Computed values

We ran HSE06 on C on N's site in wurtzite AlN (space group P63mc) (charge +1, spin 1, about C1 symmetry, nucleus: Al with 3 N at 1.85 Å and 1 C at 2.15 Å, 2.15 Å from the atom with the most spin) (remark: the isotropic part lacks core polarization) and found that its principal ²⁷Al hyperfine value (smallest in size) is 3.00 MHz, its principal ²⁷Al hyperfine value (middle in size) is -19.8 MHz and its principal ²⁷Al hyperfine value (largest in size) is -19.9 MHz.
We ran HSE06 on interstitial O adjacent to a C substitutional on Al (O_i–C_Al) in corundum (Al2O3) (charge +2, spin 1/2, about C1 symmetry, nucleus: Al with 6 O at 1.82 to 2.00 Å, 1.92 Å from the atom with the most spin) (remark: the isotropic part lacks core polarization) and found that its principal ²⁷Al hyperfine value (smallest in size) is -16.5 MHz, its principal ²⁷Al hyperfine value (middle in size) is -19.4 MHz and its principal ²⁷Al hyperfine value (largest in size) is -19.6 MHz.